Computed values

HSE06 gives the (11-1) surface of triclinic C30H26Cu3N4O10 (No. 2) (top layer H (out of C2H2), then COH3 (out of C2O3H4), H, CO2H (out of C2O3H4), 2 C, O, CuH, H, C2H (out of C2H2) and C3NH, from the bulk band edges) a valence band maximum below the vacuum level of 5.22 eV.
r2SCAN+U predicts that the (01-12) surface of rhombohedral CoSr4O6 (No. 167) (top layer half a layer of Sr, then O, from the bulk band edges) has a valence band maximum below the vacuum level of 2.63 eV.
HSE06 gives the (110) surface of tetragonal ordered MgSn0.5Si0.5P2 (No. 82) (top layer MgSiP2, then P, from the bulk band edges) a valence band maximum below the vacuum level of 6.06 eV.
r2SCAN+U gives the (001) surface of orthorhombic V2MgO5 (No. 63) (top layer O, then V, from the bulk band edges) a valence band maximum below the vacuum level of 5.46 eV.
r2SCAN predicts that the (111) surface of half-Heusler RhScTe (top layer Sc, then Rh, from the bulk band edges) has a valence band maximum below the vacuum level of 3.27 eV.
r2SCAN gives the (131) surface of orthorhombic Ag2ZrSe2O6F2 (No. 64) (top layer F, then SeO2, from the bulk band edges) a valence band maximum below the vacuum level of 6.21 eV.
HSE06 predicts that the (10-2) surface of CuZn2IrO6 (P21/c) (ending in half a plane of Cu over O, from the bulk band edges) has a valence band maximum below the vacuum level of 6.62 eV.
r2SCAN predicts that the (100) surface of monoclinic Gd3ONSe2 (No. 12) (top layer Se, then Gd, from the bulk band edges) has a valence band maximum below the vacuum level of 6.57 eV.
r2SCAN+rVV10 predicts that the (021) surface of orthorhombic C10H8CdCl2N2 (No. 50) (top layer half a layer of H, then 2 C, from the bulk band edges) has a valence band maximum below the vacuum level of 6.72 eV.
r2SCAN+rVV10 predicts that the (101) surface of GeTe2 (I-42d) (ending in half a plane of Te over Te and Ge, from the bulk band edges) has a valence band maximum below the vacuum level of 4.90 eV.
r2SCAN gives the (100) surface of spurrite Ca5Si2O11C (top layer half a layer of Ca, then O, O, C, 2 O, O, Ca, Si, Ca, 2 O, 2 O, Ca, Si, Ca, O, 2 O, C, O, O, 2 Ca and O, from the bulk band edges) a valence band maximum below the vacuum level of 4.23 eV.
r2SCAN gives the (130) surface of orthorhombic Nb2Ba2O7 (No. 36) (top layer O, then O and Ba, from the bulk band edges) a valence band maximum below the vacuum level of 5.81 eV.
r2SCAN gives the (001) surface of Sr3CuRhO6 (C2/c) (ending in Sr over O, from the bulk band edges) a valence band maximum below the vacuum level of 2.94 eV.
r2SCAN predicts that the (110) surface of monoclinic Bi2O6S (No. 15) (top layer O (out of 5 O), then O (out of OS), S (out of OS), 4 O (out of 5 O) and Bi, from the bulk band edges) has a valence band maximum below the vacuum level of 7.74 eV.
r2SCAN predicts that the (001) surface of monoclinic GaNa3S3 (No. 14) (top layer S, then Na, from the bulk band edges) has a valence band maximum below the vacuum level of 5.35 eV.
r2SCAN predicts that the (111) surface of Cs3NpO4(OH)2·3H2O (C2/c) (ending in H (out of OH) over O (out of OH), H (out of OH), CsH, H, O (out of OH) and OH, from the bulk band edges) has a valence band maximum below the vacuum level of 4.92 eV.